With optB88-vdW//rev-vdW-DF2, we obtain for the CHCCHCHCHO/Mo(110) adsorption system (remark: the same calculation in rev-vdW-DF2 missed its lab check on binding energies) a harmonic Gibbs free energy of adsorption at 10 Pa and 200 °C of -4.40 eV, a harmonic Gibbs free energy of adsorption at 10 Pa and 300 °C of -4.06 eV and a harmonic Gibbs free energy of adsorption at 10 Pa and 400 °C of -3.73 eV.
Calculations on cyclic CH(SiI₃)CHCHCHCH adsorbed on the Si-terminated (101̄1) surface of hexagonal MoSi₂ with rev-vdW-DF2 (remark: this method missed its lab check on binding energies) yield a harmonic Gibbs free energy of adsorption at 10 Pa and 200 °C of -0.04 eV, a harmonic Gibbs free energy of adsorption at 10 Pa and 300 °C of 0.28 eV and a harmonic Gibbs free energy of adsorption at 10 Pa and 400 °C of 0.60 eV.